Calculated properties

r2SCAN+rVV10 run on a single Al adatom on TiN(111), with a full layer of NH in the places of the next N (remark: an idealized termination) finished: shortest distance to an N atom at the most stable adsorption site = 1.95 Å, adsorption height at the most stable site, measured from the clean surface's topmost atom = 0.17 Å, Bader partial charge at the energetically preferred site = 1.45 e, absolute Hirshfeld spin moment of the adatom at its most stable site = 0.32 Bohr magnetons